DFT results

isolated TiO2(112) slab of 8 cation layers cleaved from bulk anatase (I41/amd), uncovered surfaces by HSE06 on r²SCAN+rVV10 geometries (remark: not checked against measurements; these methods wrongly put other TiO2 phases below rutile) => relative energy E_rel (bulk P42/mnm rutile = 0) 106.5 meV per cation, parent-crystal energy referenced to the bulk P42/mnm rutile phase -91.7 meV per cation
methylated amorphous SiO2 (a model of SiOCH), with 2.8 Si-CH3 and 1.4 OH per nm², reaction O-H* + Mo(NMe2)4 → O-Mo(NMe2)3* + HNMe2 (Mo(NMe2)4 = tetrakis(dimethylamido)molybdenum), 1.45 nm² cell, gas at 10 Pa by transition-state theory on r²SCAN+rVV10 (remark: this method missed its lab check on sticking probabilities; its electronic state is in doubt; one patch of a glass that a learned potential made; the slab may have a lower form) => log10 of the site-normalized net reaction rate in s⁻¹ at 150 °C, with competing channels neglected 4.2, log10 of the site-normalized net reaction rate in s⁻¹ at 250 °C, with competing channels neglected 4.1, log10 of the site-normalized net reaction rate in s⁻¹ at 350 °C, with competing channels neglected 3.8, log10 of the site-normalized net reaction rate in s⁻¹ at 450 °C, with competing channels neglected 3.1
Mo atom dissolved interstitially in amorphous TiSi, geometry-optimized from the largest cavities, site average by PBEsol on r²SCAN geometries (remark: not checked against measurements; a learned potential made the glass) => insertion energy relative to bulk Mo 0.13 eV
bare Pt(111) slab, one impact of a neutral 6.8 eV Xe atom, incidence angle 30° from the surface normal, impact parameters 0.97 and 1.60 Å to two top-layer Pt atoms, slab at 0 K, depth measured from the topmost host atom, positive inward by r²SCAN molecular dynamics (remark: one trajectory, not a mean) => distance of the incident particle from the nearest target atom 129.1 fs into the simulation 2.89 Å, distance of the incident particle from the nearest target atom 165.1 fs into the simulation 3.10 Å, distance of the incident particle from the nearest target atom 195.1 fs into the simulation 3.39 Å, distance of the incident particle from the nearest target atom 225.1 fs into the simulation 3.73 Å, distance of the incident particle from the nearest target atom 285.1 fs into the simulation 4.39 Å, distance of the incident particle from the nearest target atom 315.1 fs into the simulation 4.63 Å
Sc-substituted InGaZnO4 (R3m, 25% of the Zn sublattice, 3.1×10²¹ cm⁻³), neutral impurities arranged periodically in a crystal with distinct Ga and Zn layers, at the pure host's r2SCAN lattice constants by r2SCAN (remark: not checked against measurements) => average linear lattice strain if the cell were allowed to relax 0.855 %, c-axis lattice strain upon cell relaxation 0.937 %, stress-free strain perpendicular to c 0.814 %, lattice strain Δa/a_0 normalised by the number of dopant atoms per unit volume 2.79 Å3, calculated ΔE_g from dopant-induced strain only -0.101 eV
hydroxylated α-Al2O3 (0001) facet with bridge-bonded OH at a surface concentration of 15.3/nm², Zr atom (bonded to 4 Cl, and to 3 O of the surface) of intact adsorbed ZrCl4, surface coverage 0.73 nm⁻² by HSE06 ΔSCF on r²SCAN+rVV10 geometries (remark: its lab check passed, but had no case like this; its calibration, in a metal, may not carry over; less sure for a transition metal in a compound) => Zr 3d5/2 XPS peak position on a binding-energy scale zeroed at the adsorbate-free surface's vacuum level and calibrated with one measured line 186.49 eV
the gas-phase dissociative electron attachment e⁻ + Sb(OH) → Sb⁻ + OH by PBE0-D3(BJ)//ωB97X-D3(BJ) (remark: not checked against measurements) => thermodynamic threshold energy at 0 K 1.94 eV
gas-phase reaction SnMe3(CF3) → SnMe2(CF3) + Me by a collision-limit estimate on ωB97M-V//PBE0-D3(BJ) (remark: not checked against measurements) => log10(k∞,max/s⁻¹) at 200 °C -13.9, log10(k∞,max/s⁻¹) at 300 °C -8.2, log10(k∞,max/s⁻¹) at 400 °C -4.2
P on Se's site beside a vacancy of Se in the same plane in free-standing monolayer 2H-WSe2 by HSE06 (remark: not checked against measurements) => formation energy when neutral (from black P and solid Se) 4.38 eV
Si(110) with all other surface sites terminated by H, reaction Si3H8(g) → Si3H7* + H* (dissociative adsorption) at two bonded surface atoms (bare Si and bare Si), simulation cell of area 1.25 nm² by r²SCAN+rVV10 => ΔE_ZPE for the forward barrier from the adsorbed state -0.01 eV, ZPE contribution to the barrier height measured from the separated reactants 0.02 eV, zero-point correction to the adsorption energy of the unreacted molecule 0.02 eV, zero-point correction to the reaction energy (from the separated reactants to the product) 0.05 eV
the gas-phase silylation In(CH3)3 + Si2H6 → In(SiH3)(CH3)2 + SiH3CH3 by ωB97X-D3(BJ) => length of the first reactant's indium–carbon bond undergoing reaction 2.15 Å, Mayer bond order of the first reactant's reacting indium–carbon bond 1.03, Hirshfeld stockholder charge of the first reactant's indium atom 0.60 e, length of the reacting Si–Si bond in the second reactant 2.33 Å, Mayer bond order for the Si-Si bond of the second reactant that undergoes reaction 0.95, Hirshfeld partial charge on Si at the reaction site of the second reactant 0.2 e
B in place of one Ir atom 3.8 Å below the Ir(100) surface, B relaxes off the site by rev-vdW-DF2 (remark: the real surface reconstructs, unlike this one) => vertical position of B above the clean surface's outermost atoms -3.74 Å, off-site relaxation distance of boron 1.45 Å, B–Ir nearest-neighbour distance 2.06 Å, partial charge on B from Bader analysis 0.40 e, largest shift in a host atom's position 0.11 Å
BF(OH) → B(OH) + F (gas phase) by CCSD(T)//ωB97X-D3(BJ) (remark: not checked against measurements) => bond dissociation energy at 0 K 4.98 eV
Pca2₁ HfO2 with 3.12% Sr on cation sites, compensated by vacancies on 1.56% of O sites, Hf31SrO63 SQS (one configuration), (001) film, in-plane strain +2% biaxial, single domain, long axis labelled 1, polarization axis labelled 3 with its sense taken from the fluorite parent by r²SCAN+rVV10 (remark: not checked against measurements) => elastic constant C11 259 GPa, elastic constant C22 363 GPa, elastic constant C33 351 GPa, elastic constant C23 105 GPa, elastic constant C13 71 GPa, elastic constant C12 77 GPa
surface Ti vacancy on C49-TiSi2(001) with Si/Ti termination, bulk-truncated surface by r2SCAN (remark: this method missed its lab check on pure metals' adatoms; a lower path may exist; a lower form of the defect may exist; uses lower magnetic states in which it wasn't relaxed; this ideal face wouldn't be stable in equilibrium) => migration energy barrier in the [100] direction 2.32 eV
a-HfO2 with a surface OH coverage of 6.7 per nm², (cyclopentadienyl)tris(dimethylamido)hafnium adsorbed on a full inhibitor layer of methanethiol (bound by MeSH + OH* → CH3S* + H2O; 3.3 per nm²), less one molecule per cell,, supercell area of 1.19 nm² by transition-state theory on optB88-vdW//r²SCAN+rVV10 (remark: not checked against measurements; one patch of a glass that a learned potential made; with estimated vibrations) => Arrhenius E_a for molecular desorption at 250 °C 1.33 eV, log10(k_des/s⁻¹) for molecular desorption at 150 °C 3.2, log10(k_des/s⁻¹) for molecular desorption at 250 °C 6.3, log10(k_des/s⁻¹) for molecular desorption at 350 °C 8.3
SiCl2N(C(CH3)(NCH(CH3)2))(CH(CH3)2) adsorbed on Co/Si-terminated CoSi(100) by rev-vdW-DF2 => d(N–Si) in the adsorbate 1.98 Å, max. Si-Cl bond length (adsorbate) 2.13 Å
bimolecular surface step from Al(N(CH3)2)2* + TaI5* to Al(N(CH3)2)2I* + TaI4* on Al3Ta(110) terminated by Al atoms by harmonic transition-state theory on r²SCAN+rVV10//rev-vdW-DF2 (remark: the same calculation in rev-vdW-DF2 missed its lab check on barriers) => lg(k_f/s⁻¹) at 200 °C, site-normalised, unit coverages 10.3, lg(k_f/s⁻¹) at 300 °C, site-normalised, unit coverages 10.6, lg(k_f/s⁻¹) at 400 °C, site-normalised, unit coverages 10.8, log10(k_rev/s⁻¹) at 300 °C, per site at unit coverages -4.2
TaBr2* + NH3* formation from Ta(NH3)Br2* on the (10-11) plane of ε-TaN with a terminating N layer by RPBE//rev-vdW-DF2 (remark: this method puts whole depositions too far uphill) => reaction energy relative to isolated adsorbed species, without coadsorbate interactions -0.49 eV
clean Si(001)-(2×1) surface, reaction GeCl2(g) → GeCl2* (addition to dangling bonds; the Ge atom bridges the two sites) at neighbouring atoms of two dimers in one row (bare Ge and bare Ge), surface supercell of 2.36 nm² by rev-vdW-DF2//r²SCAN+rVV10 (remark: not checked against measurements; a state with two lone dangling bonds may have a lower, spin-polarized form) => energy of the product relative to the separated reactants -1.08 eV
CH2NH* → CH2* + NH* on Si-terminated NiSi2(111) by harmonic transition-state theory on r²SCAN+rVV10//rev-vdW-DF2 (remark: the same calculation in rev-vdW-DF2 missed its lab check on barriers) => log10(k_f/s⁻¹) at 200 °C -2.6, log10(k_f/s⁻¹) at 300 °C 0.2, log10(k_f/s⁻¹) at 400 °C 2.1, log10(k_rev/s⁻¹) at 300 °C, per site at unit coverages 5.0, log10 of the reactive sticking probability at 300 °C -4.0
NbRh3 (space group P63/mmc), averaged over orientations, single crystal with fully diffuse surfaces by r²SCAN with spin–orbit coupling + a Boltzmann size-effect model (remark: not checked against measurements; its bulk resistivity comes from a calculation that missed its lab check) => resistivity at 295 K for a film thickness of 5 nm 21.1 μΩ-cm, resistivity at 295 K for a film thickness of 10 nm 16.3 μΩ-cm, resistivity at 295 K for a film thickness of 20 nm 13.7 μΩ-cm, resistivity at 295 K for a film thickness of 50 nm 12.2 μΩ-cm
attack of aqueous OH⁻ on the SiGe cluster model Si(GeH3)2(OH)-SiH3 with cleavage of the Si–Si bond, 1 M etchant, 3 more waters treated explicitly, associative channel by ωB97M-V/C-PCM//B3LYP-D4 (remark: this method missed its lab check) => ΔG(separated reactants → reactant complex) at 25 °C -16.8 kJ mol⁻¹, free energy of the Si–O bond-forming transition state TS1 relative to the isolated reactants at 25 °C 30.7 kJ mol⁻¹, ΔG(INT1, adduct) at 25 °C relative to separated reactants -7.5 kJ mol⁻¹, Gibbs free energy ΔG at 25 °C of the second transition state, in which the Si–Si bond breaks, referenced to infinitely separated reactants 10.7 kJ mol⁻¹, ΔG(separated reactants → Int2) at 25 °C, with the bond cleaved and a new substituent on the central atom -9.1 kJ mol⁻¹, relative Gibbs energy of the third transition state (hydrogen transfer, 25 °C, separated reactants = 0) -6.7 kJ mol⁻¹
the gas-phase dissociation TeO(OH)2 → TeO(OH) + OH by B2GP-PLYP-D3(BJ)//ωB97X-D3(BJ) (remark: not checked against measurements) => bond dissociation energy at 0 K 3.14 eV
SiO2/Si(001) (model 2), Si atom (bonded to 1 H at 1.49 Å and 3 Si at 2.36 to 2.39 Å; bonded to the added H; 2.5 Å into the Si from the interface) at a regular Si-Si bond with added 2 H (charge 0; 1.3 Å into the Si from the interface) in a stack by HSE06 (remark: one small model of the interface; atoms move off their sites; the named bond stays whole, and another breaks) => silicon partial atomic charge (IAO scheme, ground state) 0.07 e
pair of neutral As and Kr atoms in vacuum, lowest-energy electronic solution found, vs. two non-interacting atoms by scalar-relativistic MP2 (remark: not checked against measurements) => two-body interaction energy at 2 Å separation 4.164 eV, two-body interaction energy at 2.2 Å separation 2.708 eV, two-body interaction energy at 2.4 Å separation 1.976 eV, two-body interaction energy at 2.6 Å separation 1.096 eV, two-body interaction energy at 2.8 Å separation 0.591 eV, two-body interaction energy at 3 Å separation 0.306 eV
pair of neutral Ca and Pt atoms in vacuum, CM-frame energies, classical scattering off the repulsive wall of the lowest electronic state found by scalar-relativistic ωB97M-V (remark: not checked against measurements) => momentum-transfer cross section at 100 eV 4.20 Å², momentum-transfer cross section at 300 eV 2.70 Å², momentum-transfer cross section at 1000 eV 1.52 Å², momentum-transfer cross section at 3000 eV 0.802 Å²
gas-phase reaction [Ga(OtBu)]2 → 2 Ga(OtBu) by ωB97M(2)//PBE0-D3(BJ) (remark: not checked against measurements) => heat of dissociation at 298 K 114.8 kJ mol⁻¹
CH3NCH2* → CH2NCH2* + H* step on the Ni-terminated δ-Ni2Si(100) slab (axes b < a < c) by r²SCAN+rVV10//rev-vdW-DF2 (remark: not checked against measurements) => reaction energy relative to isolated adsorbed species, without coadsorbate interactions 0.32 eV
the reaction Al(C2H5)3* → Al(C2H5)2* + C2H5* on Al/Sc-terminated Al3Sc(111) by rev-vdW-DF2 (remark: this method puts whole depositions too far uphill) => reaction energy relative to isolated adsorbed species, without coadsorbate interactions -0.34 eV
non-crystalline MgAl2O4, reaction Al-O + H2O → Al-OH + H-O of one molecule with one Al-O bond, at a typical 1.78 Å bond making Al–O–Al angles of 112° and 117°, target Al bonded to 4 O, leaving O to 3 Al by r²SCAN+rVV10 (remark: a learned potential made the glass; other bonds change too; rough, as the saddle's unstable mode wasn't resolved; the attacked bond doesn't fully break; a higher saddle may lie on the way) => ZPE correction to the TS energy (relative to the gas-phase molecule and the empty glass) 0.09 eV
fluorine-on-oxygen substitutional defect in amorphous indium-gallium-zinc oxide (In:Ga:Zn molar ratio of 1:3:2), O site, originally CN = 3 with r(O–Ga) = 1.82, 1.83 Å and r(O–Zn) = 1.99 Å by r2SCAN (remark: a learned potential made the glass; not checked against measurements; one site in one model) => reaction energy for filling the oxygen vacancy with ½F2 (charge state 0 → +1, Fermi level at the CBM, negative if favorable) -3.97 eV, reaction energy for filling the oxygen vacancy with ½F2 (charge state +2 → +1, Fermi level at the CBM, negative if favorable) -5.37 eV